DFT results

crystal, symmetry, system, theory, result
B19 MoRh, Pmma, "(001) surface, 4.8 Å film", DFT (r2SCAN), density of electronic states g(E) within roughly 0.2 eV on either side of the Fermi level 1.260 states/eV per atom
(10-10)-oriented Rh5Cr surface, "P-62m, #189", 4.0 Å film, DFT-PBEsol, density of electronic states g(E) within roughly 0.2 eV on either side of the Fermi level 1.668 states/eV per atom; spin polarization near the Fermi level 16.40 %; max. atomic spin moment m_s 1.935 Bohr magnetons
Al3Co2Ti, "P4/mmm, #123", -, PBEsol+SOC, density of electronic states g(E) within roughly 0.2 eV on either side of the Fermi level 0.528 states/eV per atom
PdZrSb2, P4/nmm, -, r²SCAN+SOC, density of electronic states g(E) within roughly 0.2 eV on either side of the Fermi level 0.355 states/eV per atom